Simulation summary

N at the coincidence interface of Ir(111) with N-terminated WC-type TaN(0001), one solute atom per 1.02 nm², matched at 16:13 surface cells, rotated by 13.9°, TaN strained by 2.7% and 2.7% by r²SCAN (remark: not checked against measurements; an idealized interface, with no sites tried inside the TaN; the fracture surfaces are metastable) => E_seg^FS, interstitial solute from bulk Ir to the TaN fracture surface (negative = bound) -1.72 eV